First-principles data

Calculations on an O atom (bonded to 3 Ga; 3.86 Å from the defect) at interstitial H (charge -1; as H on metal; nearest metals In at 1.8 Å, Zn at 2.2 Å, Zn at 2.9 Å, Zn at 2.9 Å and Ga at 3.1 Å) in amorphous mixed oxide of indium, gallium and zinc in the atomic proportions 1:3:2 with HSE06 on r2SCAN geometries (remark: such values missed their lab check; a learned potential made the glass; usually not the lowest form at this charge; includes a lasting rearrangement of the glass) yield a C_Q(¹⁷O) of 5.03 MHz.

With r2SCAN with HSE06 band edges, we obtain for Ge$_\text{Cu}$ in cuprite (cuprous oxide) (remark: spin-orbit coupling matters here, and is left out; the carriers probably lie mostly on the host's atoms) a charge-state transition level (+1/-1) referenced to the VBM of 1.35 eV and a charge-state transition level (+1/-1) under the CBM of 0.68 eV.

With r2SCAN+rVV10//PBE0-D3(BJ), we obtain for the gas-phase reaction Al(CH3)BrCl → Al(CH3)Cl + Br (remark: not checked against measurements) a ΔH$_{rxn}$ at 298 K of 421.9 kJ mol⁻¹.

With r2SCAN+rVV10, we obtain for single Fe adatom on a free-standing h-BN monolayer containing a single B vacancy (where it lands) a Bader charge on the Fe atom of 1.45 e, a local magnetic moment on the Fe atom from Hirshfeld partitioning of 3.95 Bohr magnetons, a total spin moment M$_{tot}$ of 5 Bohr magnetons and a nearest-neighbour Fe–N distance of 1.83 angstrom.

Calculations on gaseous ZrCpF2⁺ (cation of: (cyclopentadienyl)difluorozirconium) with ωB97M-V//ωB97X-D3(BJ) yield a lowest-energy spin multiplicity of 1.

Calculations on the reaction Ta(NtBu)(NMe2)3 → Ta(NtBu)(NMe2)2* + NMe2* (Ta(NtBu)(NMe2)3 = (tert-butylimido)tris(dimethylamido)tantalum) at a full inhibitor layer of aniline (bound by aniline → C6H6N* + ½ H2; 1.9 per nm²) on clean (0001) surface of ruthenium (1.57 nm² cell, gas at 10 Pa) with transition-state theory on optB88-vdW//r2SCAN+rVV10 (remark: not checked against measurements; from a constrained structure, not a true saddle; with estimated vibrations) yield a common logarithm of the forward reaction rate coefficient (per second, from the adsorbed state) at 250 °C of -4.4.

With scalar-relativistic CCSD(T), we obtain for an isolated pair of neutral Ca and Fe atoms (lowest electronic state found, relative to the separate atoms) (remark: not checked against measurements; less sure, as one determinant describes the pair poorly) a pair potential V(r) at r = 1.8 Å of 2.554 eV.

Calculations on gaseous ZrCpMe (name: (cyclopentadienyl)(methyl)zirconium) with CCSD(T)//ωB97X-D3(BJ) (remark: not checked against measurements; a ground state's spin is unsure) yield an adiabatic electron affinity of 0.50 eV and a VDE (anion) of 0.51 eV.

With HSE06-D3(BJ)//r2SCAN+rVV10, we obtain for the reaction O-H* + SiMe3(NHSiMe3) → O-SiMe3* + SiMe3(NH2) (SiMe3(NHSiMe3) = hexamethyldisilazane) on amorphous HfO$_2$ with 6.7 OH/nm² (1.19 nm² cell) (remark: not checked against measurements; one patch of a glass that a learned potential made) a reaction energy with the products still adsorbed, referenced to the separated reactants of -1.78 eV, an overall reaction energy, separated reactants to separated products of -0.67 eV and a byproduct desorption energy, E$_{des}$ of 1.11 eV.

With DFT (r2SCAN), we obtain for an O atom (neighbours Ga at 1.82 Å (which has 3 O), Zn at 1.96 Å (4 O), Zn at 2.15 Å (4 O), Zn at 2.26 Å (4 O); 2.37 Å from the defect) at an O vacancy (charge +1; the missing O was bonded to 2 Ga and 1 Zn; nearest metals Ga at 1.7 Å, Ga at 1.8 Å, Zn at 2.2 Å, Zn at 3.0 Å and Ga at 3.0 Å) in amorphous Ga-Zn mixed oxide with a molar Ga-to-Zn ratio of 2:1 (remark: a learned potential made the glass; this form is never the stable one in HSE06) a site-projected s spin magnetisation (PAW sphere) of 0.004 electrons and a p component of the local spin magnetization in the PAW sphere of 0.052 electrons.

With HISS + transition-state theory with a kT/h prefactor, we obtain for a Si dangling bond (backed by three C) near the interface of SiO2 on the polar faces of 4H-SiC (0.8 Å into the 4H-SiC from interface 1, the Si face, (0001), of 4H-SiC against SiO2, total charge 0, reaction: Si• + NH3 → Si-NH2 + H) (remark: one path at one site in one model; an end point may not be fully relaxed; more than one step, with one saddle converged; not checked against measurements) a log10 of the reverse-reaction rate per second with zero-point vibrational energy correction, 125 °C of 6.9 and a log10 of the reverse-reaction rate per second with zero-point vibrational energy correction, 400 °C of 9.6.

Calculations on HfO$_2$:Y,Gd (P21/c monoclinic), Y on 3.12% and Gd on 3.12% of cation sites, compensating vacancies on 1.56% of O sites (stress-free, one quasi-random Hf30YGdO63 cell) with r2SCAN+rVV10 (remark: not checked against measurements) yield an ε$_∞$ (mean) of 4.53.

With DFT (r2SCAN), we obtain for Si$_\text{Al}$ in CuAl (space group No. 12) (the 4i Al site whose nearest neighbor is Cu at 2.43 Å, cell with β = 125°) (remark: not checked against measurements) a relative formation energy of Si (most stable site = 0) under extreme Cu-rich conditions, at which a native defect forms at no energy cost of 0.11 eV, a relative formation energy of Si (most stable site = 0) under extreme Al-rich conditions, at which a native defect forms at no energy cost of 0.29 eV and a ΔE$_f$ relative to the most stable Si site (midpoint chemical potentials) of 0.11 eV.

Calculations on a surface Si atom (bonded to 3 Si, and to O of the adsorbate; 0.4 Å below the adsorbate-free surface's top heavy atom) beside intact adsorbed HCHO on clean Si(100)-p(2×2) with buckled dimers (coverage 0.85 per nm²) with r2SCAN ΔSCF on r2SCAN+rVV10 geometries yield a Si 2p3/2 core-level binding energy (CLBE, from the surface's pre-adsorption vacuum level, aligned to one measured peak) of 104.88 eV, an E$_B$(Si 2p3/2) − E$_B$(substrate Si 2p3/2) of 0.64 eV, a Si 2p3/2 initial-state shift vs. the substrate line of 0.38 eV and a final-state term of ΔE$_B$(Si 2p3/2) relative to the substrate peak of 0.26 eV.

Calculations on an In atom (bonded to 6 O; 2.89 Å from the defect) at interstitial H (charge -1; as a hydroxyl; nearest metals Zn at 2.5 Å, Zn at 2.6 Å, Zn at 2.6 Å, In at 2.9 Å and In at 2.9 Å) in amorphous mixed oxide of indium, gallium and zinc in the atomic proportions 5:1:3 with DFT (r2SCAN) (remark: such values missed their lab check, which had only other elements; a learned potential made the glass; metals trap two of the electrons, and in HSE06 such forms are almost never as stable as charge +1; includes a lasting rearrangement of the glass) yield a QCC C_Q for In-115 of 137 MHz and an EFG asymmetry parameter η of 0.39.

With HSE06 (partly with r2SCAN force constants) + T-matrix and Boltzmann transport, we obtain for Fe$_\text{Mg}$ in rocksalt magnesium oxide (charge +1, 5 unpaired electrons, no free-carrier scattering, 1e20 defects/cm³, 300 K, relaxation-time approximation) (remark: the same calculation in r2SCAN missed its lab check on dopants that give free carriers; the defect's scattering is probably a little low; leaves out scattering by the defect's spin or reorientation) a phonon frequency f_50 at 50% of the accumulated κ$_{ph}$ of 6.0 THz and a MFP at the 50% point of the phonon thermal conductivity accumulation function of 33 nm.

With PBEsol ΔSCF on r2SCAN+rVV10 geometries, we obtain for a Sn atom (in C8H26N4Sn; bonded to 4 N, and to O of the surface) of reacted Sn(NMe2)4 (turned into C8H26N4Sn (with H2 from the slab, on O)) on α-quartz SiO2(0001) with 9.7 geminal silanols per nm² (coverage 0.70 per nm²) (remark: not checked against measurements; other products may be lower) a core-level Sn 3d5/2 binding-energy shift (relative to Sn bonded to 4 N in gaseous Sn(NMe2)4) of 1.38 eV.

Calculations on H loss from SiH$_2$CH$_3$* to give SiHCH$_3$* and H* on Si-terminated C49-TiSi$_2$(021) (a axis shortest, b axis longest) with rev-vdW-DF2 (remark: this method missed its lab check) yield a reaction barrier measured from the adsorbed reactant of 0.38 eV.

Calculations on the aqueous conversion of [Cu(N2H4)(H2O)5]²⁺ (octahedral, doublet, ligand bound by 1 amine N) to [Cu(N2H4)(H2O)4]²⁺ (square pyramidal, doublet, ligand bound by 1 amine N) (balanced by liquid water; ligand, in any protonation state: hydrazine) with ωB97M-V/SMD//B3LYP-D4 with 12 explicit outer waters and a learned potential's vibrations (remark: not checked against measurements; unsure by about 10 kJ/mol) yield a ΔG⦵ at 25 °C of 13.0 kJ mol⁻¹.

Calculations on an O vacancy in a stack of amorphous HfO2 between Ti3AlC(001) electrodes (7.4 Å from the electrode's outer plane at interface 2, in the amorphous HfO2, at a site bonded to 3 Hf, 7.2×10¹³ per cm²) with hybrid DFT (HSE06) (remark: one site in one model; includes a false magnetism of the electrode) yield a defect charge state q at the Fermi level of the electrode of 0.00 e, a defect-to-electrode electron transfer (Bader charge analysis) of 0.00 and a shortest distance across the vacancy, Hf-Hf of 3.14 angstrom.

Calculations on substitutional N at the O site in amorphous InGaZnO$_4$ (at an O site originally bonded to Ga at 2.02 Å, In at 2.11 Å, In at 2.16 Å, In at 2.29 Å, Fermi level at the conduction band minimum, against ½N2 and ½O2) with HISS (remark: a learned potential made the glass; not checked against measurements, and a related check on crystals missed; one site in one model; includes a lasting rearrangement of the glass) yield a formation energy in charge state +1 of 6.46 eV.

With r2SCAN-D4/SMD//B3LYP-D4, we obtain for aqueous-phase Si–N bond breaking by H₃PO₄ in silicon nitride modeled by the Si(OH)₃-NHSi(OH)₃ cluster (associative attack at 1 molar etchant, with 3 more water molecules included explicitly) (remark: this method missed its lab check; the change with temperature is unreliable; ωB97M-V's Si-N barriers are far below those from measured etch rates) a lg(k/s⁻¹) per bond from Eyring theory at 80 °C and c(etchant) = 1 mol/L of 7.2 and a lg(k/s⁻¹) per bond from Eyring theory at 160 °C and c(etchant) = 1 mol/L of 6.0.

With rev-vdW-DF2, we obtain for the Ti adatom on freestanding 1L b-Sb (buckled antimonene) (remark: such values missed their lab check) a charge-state transition level (+1/0) referenced to the VBM of 0.04 eV, a charge-state transition level (+1/0) under the CBM of 1.18 eV, a vacuum-referenced (+1/0) charge transition level of -4.92 eV, a charge-state transition level (0/-1) referenced to the VBM of 1.06 eV, a charge-state transition level (0/-1) under the CBM of 0.16 eV and a vacuum-referenced (0/-1) charge transition level of -3.90 eV.

Calculations on the titanium monosilicide(1 0 1) surface (space group No. 62) (outer planes as cut: Si/Si/TiSi/Ti at depths of 0.0/0.8/1.2/2.2 Å, axes: 6.5 × 3.6 × 5.0 Å) with optB88-vdW//rev-vdW-DF2 (remark: not checked against measurements) yield a surface energy per unit area (at mid-range chemical potentials) of 2.09 J/m².

Calculations on Ni3B (space group Pnma) (r2SCAN structure, axes c < a < b) with HSE06 + Boltzmann transport with a constant mean free path (remark: the same calculation in r2SCAN missed its lab check) yield an apparent carrier concentration from the magnitude of the mean Hall coefficient at 295 K of 7.10 ×10²² cm⁻³ and a Hall-effect mobility at 295 K per nm of carrier mean free path of 0.837 cm²/Vs.

With DFT (r2SCAN), we obtain for V_O–H complex near the a-Al$_2$O$_3$/a-InGaZn$_4$O$_7$ interface (6.4 Å into the amorphous InGaZn4O7 from interface 1) (remark: one site in one model; one charge is only metastable; the glass itself may hold the carrier; the passivant doesn't stay bonded at the defect; includes a wider rearrangement of the stack; the same calculation in HSE06 missed its lab check) a trap energy E$_T$ − E$_V$ for the +3/+2 transition, with respect to the a-InGaZn$_4$O$_7$ valence band of 1.38 eV.

With hybrid DFT (HSE06), we obtain for W$_\text{i}$ in wurtzite aluminum nitride (space group No. 186) (remark: a lower state may be missing; spin-orbit coupling matters here, and is left out; less sure for a partly filled d or f shell; the host's gap may be too narrow; this method missed its lab check) a charge-state transition level (+3/+2) referenced to the VBM of 2.14 eV, a charge-state transition level (+3/+2) under the CBM of 3.46 eV, a charge-state transition level (+2/+1) referenced to the VBM of 2.96 eV, a charge-state transition level (+2/+1) under the CBM of 2.63 eV, a charge-state transition level (+1/0) referenced to the VBM of 3.80 eV and a charge-state transition level (+1/0) under the CBM of 1.79 eV.

Calculations on tricarbonyl(cycloheptatriene)molybdenum adsorbed on a full inhibitor layer of (dimethylamino)trimethylsilane (bound by SiMe3(NMe2) → SiC5H14N* + ½ H2; 2.0 per nm²) on bare W(110) (1.48 nm² cell) with rev-vdW-DF2//r2SCAN+rVV10 (remark: not checked against measurements) yield an energy of molecular adsorption, with negative values meaning bound of -0.54 eV.

With transition-state theory with Eckart tunneling on ωB97M-V//ωB97X-D3(BJ), we obtain for the gas-phase reaction HfCl4 + Si(OCH3)(OSiH3)3 → Hf(CH3O)Cl3 + SiCl(OSiH3)3 (second reactant: a molecular model of a methoxy group; surface modeled: silica) (remark: not checked against measurements; another of the model's groups binds in the highest saddle, which may lie too low; overstated, as the saddle lies below the reactants) a log₁₀ of the second-order rate constant (cm³ molecule⁻¹ s⁻¹) in the infinite-pressure limit at 100 °C of -17.8, a log₁₀ of the second-order rate constant (cm³ molecule⁻¹ s⁻¹) in the infinite-pressure limit at 200 °C of -17.7, a log₁₀ of the second-order rate constant (cm³ molecule⁻¹ s⁻¹) in the infinite-pressure limit at 300 °C of -17.5 and a log₁₀ of the second-order rate constant (cm³ molecule⁻¹ s⁻¹) in the infinite-pressure limit at 400 °C of -17.4.

With HSE06 on r2SCAN geometries, we obtain for an O atom (bonded to 4 In; to 5 In without the defect; 2.97 Å from the defect) at an O vacancy (charge +2; the missing O was bonded to 3 In; nearest metals In at 2.1 Å, In at 2.5 Å, In at 3.3 Å, In at 3.4 Å and In at 3.5 Å) in amorphous In2O3 (remark: such values missed their lab check; a learned potential made the glass; includes a lasting rearrangement of the glass) a C_Q(¹⁷O) of 2.27 MHz.

With LDA on r2SCAN+rVV10 geometries, we obtain for a wurtzite-type Al$_{0.67}$Sc$_{0.33}$N(0001) capacitor with Ti-terminated TiN(111) electrodes at zero bias (8 cation planes thick, ordered alloy with zigzag chains of the rarer cation, rock-salt TiN strained to fit the film, abrupt single-domain model, with 2/3 N added for each outermost cation at its top interface, polarized away from the top interface) (remark: not checked against measurements; the electrode is strained by up to 5.6%; an electrode reconstructed; includes any change in the interface's reconstruction) an energy of the N-enriched interface relative to the stoichiometric one (N$_2$ reservoir at 0 K, no corrections) of -0.98 eV per N added.

Calculations on AlMe3 adsorbed on zinc-blende ZnS(110), with one H2S for each top Zn, a third of them split into SH and H (coverage 0.82 per nm², intact) with ωB97M-V//r2SCAN+rVV10 (remark: not checked against measurements) yield an energy of adsorption from one-half of an isolated hexamethyldialuminum molecule of -0.52 eV.